- CuNiZn2 (space group No. 123): PET-OMat-S (machine-learned potential) lowest zone-center optical phonon frequency (negative if imaginary) 139.7 cm⁻¹
- Ag2CuMg (space group No. 25): HSE06 lowest zone-center optical phonon frequency (negative if imaginary) 97.31 cm⁻¹
- Li2CdZnP2 (space group R3m): PBEsol lowest zone-center optical phonon frequency (negative if imaginary) 76.96 cm⁻¹, Tr(κ_L)/3 at 300 K 4.854 W m⁻¹ K⁻¹, κ_ph(300 K) perpendicular to the c axis 4.949 W m⁻¹ K⁻¹, κ_L along the c axis at 300 K 4.662 W m⁻¹ K⁻¹, isotopically pure lattice thermal conductivity κ_pure at 300 K, averaged over x, y and z 4.973 W m⁻¹ K⁻¹
- MoCo2 (space group Cmcm), at 20 GPa: r2SCAN lowest zone-center optical phonon frequency (negative if imaginary) 135.8 cm⁻¹
- Ba2Mg2SeS3 (space group No. 25): PBEsol lowest zone-center optical phonon frequency (negative if imaginary) 48.03 cm⁻¹, average high-frequency dielectric constant 5.384, long-wavelength refractive index n_∞ averaged over polarisation directions 2.320
- Ba2CaS3 (space group P-3m1): PBEsol lowest zone-center optical phonon frequency (negative if imaginary) 67.90 cm⁻¹, Tr(κ_L)/3 at 300 K 3.363 W m⁻¹ K⁻¹, κ_ph(300 K) perpendicular to the c axis 3.474 W m⁻¹ K⁻¹, κ_L along the c axis at 300 K 3.141 W m⁻¹ K⁻¹, isotopically pure lattice thermal conductivity κ_pure at 300 K, averaged over x, y and z 3.383 W m⁻¹ K⁻¹
- Mn2Fe2PdPt (space group P2/m): PBEsol (remark: not the ground state) lowest zone-center optical phonon frequency (negative if imaginary) 93.67 cm⁻¹
- CoPdAgIn (space group No. 47), keeping the PtPdAgIn lattice: HSE06 lowest zone-center optical phonon frequency (negative if imaginary) 73.07 cm⁻¹
- MgLaAgP2 (space group P3m1), on the lattice of MgLaAuP2: LDA lowest zone-center optical phonon frequency (negative if imaginary) 97.28 cm⁻¹
- Na2GeMoN4 (space group I-4), -0.8% uniaxial strain along [001]: r2SCAN lowest zone-center optical phonon frequency (negative if imaginary) 126.7 cm⁻¹, average high-frequency dielectric constant 5.219, long-wavelength refractive index n_∞ averaged over polarisation directions 2.284, extraordinary minus ordinary refractive index 0.015
- CsVCl6 (space group No. 216): r2SCAN lowest zone-center optical phonon frequency (negative if imaginary) 42.18 cm⁻¹
- Sr3Ca3GeO8 (space group C2/m): PBEsol lowest zone-center optical phonon frequency (negative if imaginary) 74.31 cm⁻¹, average high-frequency dielectric constant 3.704, long-wavelength refractive index n_∞ averaged over polarisation directions 1.925
- LaHf2In3 (space group P4/mmm): PBEsol lowest zone-center optical phonon frequency (negative if imaginary) 66.29 cm⁻¹
- VAlO2 (space group No. 166): LDA lowest zone-center optical phonon frequency (negative if imaginary) 174.7 cm⁻¹
- LaRuGe2 (space group No. 166): HSE06 lowest zone-center optical phonon frequency (negative if imaginary) 114.2 cm⁻¹
- gamma-TiCu, (100) plane strained biaxially by -2.4%: PET-OMAD-S (machine-learned potential) lowest zone-center optical phonon frequency (negative if imaginary) 174.3 cm⁻¹